compound	symmetry	system	functional	remark	result
K$_6$H$_4$O	R$\bar{3}$c	-	r2SCAN+rVV10	-	heat of formation -0.5 eV per atom
Ba$_2$Ti$_5$O$_7$N$_2$	Fmm2	-	r2SCAN meta-GGA	-	heat of formation -2.9 eV per atom
Nb6O	Pmma	(301) surface	r2SCAN meta-GGA	-	specific surface energy 2.3 J/m²
Sc$_4$AlN$_3$	P6$_3$/mmc	-	r2SCAN meta-GGA	-	{0001} Wulff area fraction 13 %
MgNi$_2$O$_3$	P4/mmm	-	r2SCAN+U	-	largest atom-resolved magnetic moment 1.66 Bohr magnetons; saturation magnetic polarisation J$_s$ 0.00 T; E(lowest non-FM order) − E(FM) -117 meV per magnetic atom
Sn$_7$Ge$_{24}$MoSbTe$_{31}$	R3m	-	r2SCAN+rVV10	the magnetic order is undecided	magnetic moment per atom 0.0 μ_B/atom
NaB$_{13}$C$_2$	Imma	(101) facet	r2SCAN meta-GGA	-	specific surface energy 2.7 J/m²
Ir$_2$B$_3$	P6$_3$/mmc	-	r2SCAN meta-GGA	-	magnetic moment per atom 0.0 μ_B/atom
FeNi$_8$Ga$_3$	P4/mmm	-	r2SCAN meta-GGA	-	magnetic moment per atom 0.4 μ_B/atom
GdHf6TaO16	P1	-	HSE06 hybrid DFT	-	computed band-gap energy 5.2 eV
Ti6AgHg	Pm-3	-	r2SCAN+rVV10	-	magnetic moment per atom 0.0 μ_B/atom
Cd$_2$GeI$_4$Cl$_2$	P$\bar{3}$m1	-	r2SCAN+rVV10	with most of the surface rearranged	surface energy weighted by Wulff facet area fractions 0.18 J/m²; proportion of the equilibrium particle surface occupied by the dominant facet type 33 %; particle flatness (Wulff model) 1.85; crystal elongation from the Wulff construction 1; Wulff crystal sphericity 0.88; E$_{form}$ (5 nm NP) -0.736 eV per atom